Compound; Symmetry; System; Method; Remark; Result
a-HfO₂ with an areal fluorine density of 6.7×10¹⁴ cm⁻²; -; ligand transfer F* + HI → I* + HF, which hands I to a top Hf atom (originally bonded to 5 F and 1 O), surface unit cell of 1.19 nm²; RPBE//r2SCAN+rVV10; "not checked against measurements; one patch of a glass that a learned potential made; the surface is metastable, as it has a lower form"; "energy of the most stable bound state found, relative to the separated reactants -0.01 eV; energy change from the most tightly bound state found to the separated products 0.54 eV"
β-Si₃N₄(0001) with 6.0 Si-H and 6.0 NH per 100 Å²; -; etch step (*N)2(*NH)SiH + HF(g) + NH3(g) → (*N)2SiHF···*NH2 + NH3(g) (HF adding across the Si-N back bond (to *NH), with NH3 as the proton's relay), 1.50 nm² supercell; r2SCAN+rVV10; -; "pre-reaction highest occupied energy level of the slab with respect to vacuum -5.15 eV; E_LUMO − E_vac of the slab before reaction -0.63 eV; μ⊥(TS) − μ⊥(initial surface) per cell, positive toward the vacuum 0.00 e Å"
formation of IrCl(CO)₂* and CO* from IrCl(CO)₃* on iridium (111) precovered with CH₃ at an areal density of 5.8 × 10¹⁴ cm⁻²; -; 1.03 nm² surface supercell; harmonic transition-state theory on RPBE//rev-vdW-DF2; "the saddle has no imaginary mode on a rigid slab; the layer rearranges into a higher form than its reference, and a lower one may exist; may be too fast, as any rise to the separated fragments isn't counted"; log10 of the unblocked reaction probability per gas-surface encounter at 300 °C (no blocking by the layer) -12.4
OH-terminated α-cristobalite SiO₂(101), 4.9 single SiOH/nm²; -; "reaction O-Ga(NMe2)2* + H → O-Ga(NMe2)* + HNMe2 (ligand's removal by a hydrogen atom; following O-H* + Ga(NMe2)3 → O-Ga(NMe2)2* + HNMe2; the grafted Ga is bonded to one O and one OH of the surface), surface cell area 1.63 nm²"; RPBE//r2SCAN+rVV10; "not checked against measurements; the saddle may be that of another motion"; "ΔE‡ (from the adsorbed state) 0.09 eV; energy of the transition state above the separated reactants 0.19 eV; reverse activation energy from the adsorbed products 2.09 eV; maximum uphill energy along the full pathway through desorption, from any state to any later one 0.31 eV"
AlN; -; Si_Al-Nᵢ complex, charge +1, spin 1/2, about Cs symmetry, nucleus: Al with 4 N at 1.87 to 1.89 Å, 4.21 Å from the atom with the most spin, mean of 2 alike; DD-PBE0 on HSE06 geometries; the sign means little, as η is near 1; e²qQ/h of ²⁷Al 1.03 MHz
amorphous oxide with a metal composition of In:Ga:Zn = 1:3:2; -; "O atom (bonded to 2 In, 1 Ga and 1 Zn; to 1 In, 1 Ga and 1 Zn without the defect; 2.66 Å from the defect) at an O vacancy with one H 2.5 Å away (charge -1; as H on metal; the missing O was bonded to 2 In, 1 Ga and 1 Zn; the metals nearest to the vacant site are In at 1.8 Å, In at 1.9 Å, Ga at 2.3 Å, Zn at 2.5 Å and Zn at 3.7 Å)"; r2SCAN; "not checked against measurements; a learned potential made the glass; metals trap two of the electrons, and in HSE06 such forms are almost never as stable as charge +1; without the cell's charged background, about 0.2 eV higher per unit of positive charge; with the core hole its sign may differ"; "ΔEB(O 1s, initial state) with respect to the pristine-film O average -0.16 eV; defect-induced initial-state shift in the O 1s binding energy of the same atom -0.22 eV"
interstitial Cl in amorphous In-Zn oxide (In:Zn = 2:1); -; charge -1, as a chloride ion, with Cl bonded to Zn at 2.32 Å, Zn at 2.35 Å, In at 2.60 Å; r2SCAN; a learned potential made the glass; "ω_max of the defect (harmonic, host fixed) 270 1/cm; Bader partial charge on that chlorine -0.67 e"
4H-SiC(0001), with one OH on each top Si atom; -; "reaction O-H* + Si2Cl6 → O-Si(SiCl3)Cl2* + HCl (first ligand exchange; SiCl3 = trichlorosilyl), 0.98 nm² cell"; r2SCAN+rVV10; on the hexagonally stacked one of this polytype's two terraces; "vibrational zero-point contribution to the energy barrier from the adsorbed state -0.01 eV; ZPE contribution to the barrier height measured from the separated reactants 0.00 eV; change in zero-point energy upon adsorption, before any reaction 0.01 eV; ZPE contribution to ΔE_rxn (separated products relative to separated reactants) -0.12 eV"
wurtzite ZnO doped with 8.33% Cd on the cation sites; -; (0001) growth plane, -2% biaxial strain, disorder represented by a single quasi-random Zn₄₄Cd₄O₄₈ supercell; r2SCAN+rVV10; -; "Bader charge of Zn (average) 1.29 e; Bader charge of Cd (average) 1.21 e; Bader charge of O (average) -1.28 e"
bixbyite In₂O₃; Ia3̄; Ga_In-Fᵢ complex, 0 charge state, spin-1/2, at the In site with 6 O neighbors at an average distance of 2.18 Å, near-C1 symmetry; DD-PBE0 on HSE06 geometries; -; "total net spin on fluorine atoms 0.05 electrons; total net spin on gallium atoms -0.01 electrons; total net spin on indium atoms -0.01 electrons; total net spin on oxygen atoms 0.97 electrons"
HCOOH* → COOH* + H* on Mo(110) already carrying 7.1 × 10¹⁴ CO/cm²; -; 1.12 nm² surface supercell; r2SCAN+rVV10//rev-vdW-DF2; "the same calculation in rev-vdW-DF2 missed its lab check on clean surfaces' barriers; the barrier may be too high, as the path starts above the reactants' lowest state; any barrier to entering the layer is left out"; transition-state energy referenced to the vapour-phase reactant -1.16 eV
tetragonal P42/nmc Hf₀.₅Zr₀.₅O₂ with Al and P substituting 6.25% and 6.25% of the cations, respectively; -; zero stress, one Hf₁₄Zr₁₄Al₂P₂O₆₄ special quasirandom structure (SQS); PBEsol; "not checked against measurements; the tetragonal cell is distorted, and is tetragonal only on average"; one third of the trace of the optical dielectric tensor 5.07